Simulation summary

[rev-vdW-DF2] reaction Mo(CH2CHCH2)Cp(CO)2* → Mo(CH2CCH2)Cp(CO)2* + H* on Mo(321) precovered with 10.8 H per nm², 1.67 nm² of surface per periodic cell (remark: this method missed its lab check on clean surfaces' barriers; the barrier may be too low, as DFT didn't follow the whole path): transition-state energy referenced to the vapor-phase reactant = -2.86 eV
[r²SCAN+rVV10//rev-vdW-DF2] reaction Ir(CH2CHCHCH2)(Cp)* → Ir(CH2CHCHCH2)* + (Cp)* on Ir(111) precovered with 1.9 (Cp) per nm², 1.61 nm² of surface per periodic cell (remark: the same calculation in rev-vdW-DF2 missed its lab check on clean surfaces' barriers; the layer has a lower arrangement that the search missed; any barrier to entering the layer is left out; DFT didn't follow the whole path): transition-state energy referenced to the vapor-phase reactant = -0.03 eV
[rev-vdW-DF2] reaction Rh(CH2CHCHCH2)(Cp)* → Rh(CH2CHCHCH2)* + (Cp)* on Rh(111) precovered with 12.7 H per nm², 1.57 nm² of surface per periodic cell (remark: this method missed its lab check on clean surfaces' barriers; the top lies below the separated reactants or products): transition-state energy referenced to the vapor-phase reactant = -1.95 eV, E_TS(covered) − E_TS(clean), both relative to the gas phase = 0.88 eV
[r²SCAN+rVV10//rev-vdW-DF2] reaction Ru(dmpd)2* → Ru(CH3C(CH)CHC(CH2)CH3)(dmpd)* + H* on Ru(10-15) precovered with 11.8 H per nm², 1.69 nm² cell, dmpd: 2,4-dimethylpentadienyl (remark: the same calculation in rev-vdW-DF2 missed its lab check on clean surfaces' barriers): transition-state energy referenced to the vapor-phase reactant = -2.87 eV